Simulation summary

Crystal; System; Method; Remark; Result
Au_3/F-TiN(111) (full F layer on the next N sites); lowest flat-lying form; r²SCAN+rVV10; an idealized termination; "closest Au···Au contact within the cluster 2.53 angstrom; min. distance to a surface fluorine atom 2.97 angstrom; Q_Bader of the cluster -0.40 e; sum of the Hirshfeld spin moments of the cluster atoms 0.2 μB; cluster adhesion energy referenced to the unrelaxed gas-phase cluster in its supported shape (positive means bound) 1.04 eV"
a 3-atom Au cluster on hydroxylated monoclinic HfO2(-111), with 2.3 terminal OH and 2.3 bridging OH per nm²; lowest heaped or upright form; r²SCAN+rVV10; -; "closest Au···Au contact within the cluster 2.58 angstrom; min. distance to a surface oxygen atom 2.17 angstrom; Q_Bader of the cluster -0.16 e; sum of the Hirshfeld spin moments of the cluster atoms 0.8 μB; cluster adhesion energy referenced to the unrelaxed gas-phase cluster in its supported shape (positive means bound) 2.35 eV"
Au_6 cluster on β-Si₃N₄(101̄0) with 4.5 NH₂ and 4.5 NH groups per nm²; lowest flat-lying form; r²SCAN+rVV10; -; "closest Au···Au contact within the cluster 2.52 angstrom; min. distance to a surface nitrogen atom 2.11 angstrom; Q_Bader of the cluster -0.51 e; sum of the Hirshfeld spin moments of the cluster atoms 0.0 μB; cluster adhesion energy referenced to the unrelaxed gas-phase cluster in its supported shape (positive means bound) 6.12 eV"
a 6-atom Au cluster on monolayer MoTe2; lowest heaped or upright form; r²SCAN+rVV10; -; "closest Au···Au contact within the cluster 2.67 angstrom; min. distance to a surface tellurium atom 2.67 angstrom; Q_Bader of the cluster -0.63 e; sum of the Hirshfeld spin moments of the cluster atoms 0.0 μB; cluster adhesion energy referenced to the unrelaxed gas-phase cluster in its supported shape (positive means bound) 3.67 eV"
a 3-atom Au cluster on α-cristobalite SiO2(101) with 2.4 OSiMe3 and 2.4 OH per nm²; lowest flat-lying form; r²SCAN+rVV10; "may include a change of the surface itself; an atom lies within the surface; the flat form isn't level"; "closest Au···Au contact within the cluster 2.52 angstrom; min. distance to a surface hydrogen atom 2.24 angstrom; Q_Bader of the cluster -0.01 e; sum of the Hirshfeld spin moments of the cluster atoms 0.9 μB; cluster adhesion energy referenced to the unrelaxed gas-phase cluster in its supported shape (positive means bound) 1.65 eV"